DFT results

Compound; Case; Method; Remark; Core-level O 1s binding energy (from the vacuum level of the adsorbate-free surface, calibrated to one measured line) [eV]; Core-level O 1s binding-energy shift (relative to the substrate's own line) [eV]
hydroxylated α-cristobalite SiO₂(101) (single silanols, 4.9 OH/nm²); "O atom (in a molecule with no bond to the surface; bonded to H and C; accepting an H bond from O, donating an H bond to O) of intact adsorbed hexafluoroacetylacetone (enol), surface concentration Γ = 0.61 nm⁻²"; PBEsol ΔSCF on r2SCAN+rVV10 geometries; its lab check passed, but had no case like this; 540.43; 2.49